Calculated properties

The (001) facet of HfVO4 (P2_1/c) (film thickness 14.6 Å) was studied in DFT-PBEsol, where its surface energy γ equals 0.87 J m-2. Within hybrid DFT (HSE06), the (100) surface of Y4SiGeS2 (I-4m2) (14.1 Å film) (remark: doubtful: it includes the strain energy of another functional's geometry) is found to have a surface energy γ of 0.76 J m-2.